Computed values

wurtzite gallium(III) nitride (space group P63mc, no. 186), substitutional Mn on the Ga site (Mn_Ga), charge +2, spin 1, about C3v symmetry, nucleus: Ga with 4 N at 1.93 to 2.04 Å, 3.21 Å from the atom with the most spin, mean of 3 alike
functional: HSE06
remark: the isotropic part lacks core polarization
smallest-magnitude principal value of the ⁶⁹Ga hyperfine tensor: 19.9 MHz
intermediate-magnitude principal value of the ⁶⁹Ga hyperfine tensor: 20.0 MHz
largest-magnitude principal value of the ⁶⁹Ga hyperfine tensor: 25.1 MHz